DFT results

| formula | symmetry | theory | average Bader charge of Mg [e] | average Bader charge of Au [e] | average Bader charge of Al [e] |
|---|---|---|---|---|---|
| Mg3Au2Al7 | R-3m | r2SCAN | 1.57 | -2.63 | 0.08 |